DFT results

Pd5Pt6Bi [No. 71] was studied in DFT-r2SCAN, where its real part ε_1 of the complex permittivity for 633 nm light equals -15 and its imaginary part of the dielectric function at 633 nm equals 23.
Within DFT-r2SCAN, La2NiCu3Sb4 [P-4m2] is found to have a real part ε_1 of the complex permittivity for 633 nm light of -2.0 and an imaginary part of the dielectric function at 633 nm of 20.
Within DFT-r2SCAN, Zn3Sn [No. 2] is found to have a reflectance trough wavelength of 580 nm and a dip reflectance of 67 %.
CsAg2NbCl8 [No. 2] was studied in r2SCAN+rVV10 shifted to the HSE06 gap, where its refractive index at 589 nm for light polarized at 39° to b equals 1.88, its refractive index at 589 nm for light polarized at 51° to b equals 2.08 and its refractive index n at 24° from [100] (λ = 589 nm) equals 2.50.